| Formula | Theory | CBM of SrF₂ relative to SiO₂ [eV] |
|---|---|---|
| Fm-3m SrF2(110) on P3221 SiO2(10-11), fit 2 | r²SCAN+rVV10 with HSE06 band edges | -0.291 |